DFT results

Compound & System & Method & Remark & Shift in the O K-edge absorption threshold with respect to the same atom without the defect [eV] & Shift in the center of gravity of the O K-edge absorption relative to the same atom without the defect [eV] \\
\hline
a-InGaZnO4 obtained at a quenching rate of 270 K ps⁻¹ & O atom (of a hydroxyl; neighbours Zn at 2.08 Å (which has 4 O), In at 2.22 Å (6 O), In at 2.25 Å (6 O); H at 0.971 Å; 0.97 Å from the defect) at interstitial H (charge +1; as a hydroxyl; nearest metals In at 2.7 Å, Zn at 2.8 Å, In at 2.8 Å, In at 3.1 Å and In at 3.1 Å) & r2SCAN with half a core hole & such values missed their lab check; a learned potential made the glass; includes a lasting rearrangement of the glass & 2.51 & 1.81 \\